a learned potential, quasi-harmonic to first order, on a structure that the potential relaxed and DFT didn't gives Sr2HfS4 in Pbam a linear thermal expansion coefficient αc at 300 K calculated with a machine learning interatomic potential of 12.9 ppm/K. a learned potential, quasi-harmonic to first order, on a structure that the potential relaxed and DFT didn't gives WAl₆O₁₂ in R3̄ a linear thermal expansion coefficient αc at 300 K calculated with a machine learning interatomic potential of 5.0 ppm/K. a learned potential, quasi-harmonic to first order, on a structure that the potential relaxed and DFT didn't gives ZnTc₂Si₃ in Amm2 a linear thermal expansion coefficient αc at 300 K calculated with a machine learning interatomic potential of 8.8 ppm/K. a learned potential, quasi-harmonic to first order, on a structure that the potential relaxed and DFT didn't predicts that chalcopyrite ZnSiN₂ has a linear thermal expansion coefficient αc at 300 K calculated with a machine learning interatomic potential of 0.4 ppm/K. a learned potential, quasi-harmonic to first order, on a structure that the potential relaxed and DFT didn't gives Zr₂MgYSrN₅ in R3m a linear thermal expansion coefficient αc at 300 K calculated with a machine learning interatomic potential of 9.5 ppm/K.